Computed values

## alpha-alumina, Mg–Mg defect pair (Mg_Al–Mg_Al), charge -1, spin 1/2, about C1 symmetry, nucleus: Mg with 6 O at 1.95 to 2.06 Å, part of the defect, 2.02 Å from the atom with the most spin
DD-PBE0 on HSE06 geometries results
C_Q(²⁵Mg): 6.35 MHz
integrated spin magnetization in the atom's Voronoi volume: -0.002 electrons

## rock-salt magnesium oxide, Au atom occupying a Mg lattice site, charge +2, spin 1/2, about D4h symmetry, nucleus: Mg with 6 O at 2.04 to 2.11 Å, 4.29 Å from the atom with the most spin, mean of 2 alike
DD-PBE0 on HSE06 geometries results
C_Q(²⁵Mg): -0.73 MHz
integrated spin magnetization in the atom's Voronoi volume: 0.010 electrons